Simulation summary

crystal & space group & case & functional & remark & result \\
\hline
Ba2Hf3O8 & C2/m & hafnium self-interstitial, Δμ at the growth limit of lowest defect ΔHf & r2SCAN with HSE06 band edges & further charges may be stable & defect formation energy ΔHD,q (q = +4, EF = EV) -13.96 eV; defect formation energy ΔHD,q (q = +3, EF = EV) -10.01 eV; defect formation energy ΔHD,q (q = +2, EF = EV) -5.16 eV \\
1T-hafnium diselenide & - & hydrogen interstitial, Δμ at the growth limit of lowest defect ΔHf & r2SCAN+rVV10 with HSE06 band edges & - & defect formation energy ΔHD,q (q = +1, EF = EV) 0.90 eV; defect formation energy ΔHD,q (q = -1, EF = EV) 2.42 eV \\